compound & system & theory & remark & isotropic HFCC of magnesium-25 [MHz] & axial component b of the ²⁵Mg hyperfine tensor (A$_{∥}$ = A$_{iso}$ + 2b) [MHz] \\
\hline
Mg1 O1 & N-for-O substitution (NO), charge +1, spin 1, about D3d symmetry, nucleus: Mg with 5 O at 2.01 to 2.10 Å and 1 N at 2.22 Å, 2.22 Å from the atom with the most spin, mean of 6 alike & r²SCAN on HSE06 geometries & the isotropic part lacks core polarization & 1.79 & -0.52 \\